Simulation summary

HSE06 on r²SCAN geometries run on a-InGaZnO₄ (cooling rate 270 K/ps), O atom (neighbours Ga at 1.87 Å (which has 4 O), Ga at 2.04 Å (5 O), Zn at 2.24 Å (5 O), In at 2.25 Å (6 O), Zn at 2.48 Å (3 O); 3.72 Å from the defect) at an O vacancy (charge 0; the missing O was bonded to 1 In and 2 Zn; nearest metals Zn at 1.4 Å, In at 1.7 Å, Zn at 1.8 Å, In at 3.2 Å and Zn at 3.5 Å) (remark: such values missed their lab check; a learned potential made the glass; the structure isn't a minimum in HSE06) finished: C_Q(¹⁷O) = 3.88 MHz, η (EFG) = 0.47